Simulation summary

H_i in a-In-Ga-Zn-O (In:Ga:Zn = 5:1:3), 168-atom sample no. 6
functional: DFT-r2SCAN
remark: a learned potential made the glass; not checked against measurements; the RPA puts such levels lower in energy
E_c − E(+1/-1) between the ground-state sites of the two charge states (q = -1: hydride only): -1.29 eV

interstitial oxygen in amorphous InGaZnO4, at a site where it rests at charge 0 as a peroxide ion, with O bonded to Ga at 1.85 Å, In at 2.28 Å, In at 2.29 Å, and O bonded to Zn at 1.96 Å, In at 2.22 Å
functional: DFT-r2SCAN
remark: a learned potential made the glass; not checked against measurements, and a related check on crystals missed; the RPA puts such levels lower in energy; one site in one model
trap depth E_c − E_t (0/-2): 0.85 eV

substitutional Cl at the O site in a-InGaZnO with In:Ga:Zn = 1:1:2, mean over sites
functional: DFT-r2SCAN
remark: a learned potential made the glass; not checked against measurements; some of its traps are shallow in r2SCAN, and may ionise in a larger cell
trap depth E_c − E_t (+1/-1): -0.98 eV

peroxo defect of charge +2 arising from hole self-trapping in noncrystalline Ga-Zn oxide (Ga:Zn molar ratio 1:5), on atoms within a few Å of an O site at the top of the valence band, originally bonded to Zn at 1.93 Å, Zn at 2.01 Å, Zn at 2.04 Å, Zn at 2.08 Å
functional: HISS
remark: a learned potential made the glass; not checked against measurements, and a related check on crystals missed; one site in one model
trap depth E_c − E_t (+2/0): 2.48 eV
trap level E_t − E_v (+2/0): 0.92 eV

O-vacancy defect in a-In-Ga-Zn-O of metal composition In:Ga:Zn = 1:4:1 (atomic), 174-atom sample no. 7
functional: HSE06 (relaxed in HSE06)
remark: a learned potential made the glass; not checked against measurements; the RPA puts such levels lower in energy
E_CBM − ε(+2/0), each charge state in its own ground-state site: 0.09 eV

O adatom on a freestanding h-BN monolayer
functional: r²SCAN+rVV10
remark: the conduction band edge is a weakly bound state; such values missed their lab check
trap depth E_c − E_t (0/-1): 2.63 eV
trap depth E_c − E_t (-1/-2): -0.55 eV

interstitial O in amorphous In-Zn oxide (In:Zn = 1:1), at a site where it rests at charge 0 as a peroxide ion, with O bonded to In at 2.19 Å, In at 2.23 Å, In at 2.30 Å, and O bonded to Zn at 1.99 Å, In at 2.27 Å
functional: HISS
remark: a learned potential made the glass; not checked against measurements, and a related check on crystals missed; one site in one model; includes a lasting rearrangement of the glass
trap depth E_c − E_t (0/-2): 1.19 eV
trap level E_t − E_v (0/-2): 1.57 eV

N_O defect in amorphous Ga2O3, at an O site originally bonded to Ga at 1.86 Å, Ga at 1.90 Å, Ga at 1.92 Å
functional: HSE06 (relaxed in HSE06)
remark: a learned potential made the glass; not checked against measurements, and a related check on crystals missed; the RPA puts such levels lower in energy; one site in one model
trap depth E_c − E_t (+1/-1): 1.45 eV

substitutional fluorine impurity (F_O) in an amorphous oxide of In and Ga in the atomic ratio 2:1, at an O site originally bonded to Ga at 1.87 Å, Ga at 1.92 Å, In at 2.24 Å
functional: HISS
remark: a learned potential made the glass; not checked against measurements; one site in one model; may include the glass's own relaxation; includes a lasting rearrangement of the glass
trap depth E_c − E_t (+1/-1): -0.42 eV

substitutional F at the O site in a-InGaZnO with In:Ga:Zn = 3:1:1, at an O site originally bonded to In at 2.12 Å, In at 2.24 Å, In at 2.34 Å, In at 2.37 Å
functional: DFT-HSE06
remark: a learned potential made the glass; not checked against measurements; one site in one model; the ion has left its site, so it's more like an interstitial near a neutral vacancy; a lower form of another sort isn't counted
trap depth E_c − E_t (+1/-1): -1.04 eV

substitutional F at the O site in a-InGaZnO with In:Ga:Zn = 1:3:6, at an O site originally bonded to Ga at 1.79 Å, Zn at 1.90 Å, Zn at 2.00 Å
functional: HISS
remark: a learned potential made the glass; not checked against measurements; one site in one model; a lower form of another sort isn't counted
trap depth E_c − E_t (+1/-1): -0.13 eV

interstitial O in amorphous In-Ga-Zn oxide (In:Ga:Zn = 3:1:2), at a site where it rests at charge 0 as a peroxide ion, with O bonded to Ga at 1.86 Å, In at 2.27 Å, and O bonded to Zn at 2.02 Å, In at 2.32 Å
functional: HISS
remark: a learned potential made the glass; not checked against measurements, and a related check on crystals missed; a single hole may be bound too weakly; one site in one model
trap depth E_c − E_t (0/-1): 0.35 eV
trap depth E_c − E_t (-1/-2): 1.36 eV
trap level E_t − E_v (0/-1): 2.87 eV
trap level E_t − E_v (-1/-2): 1.86 eV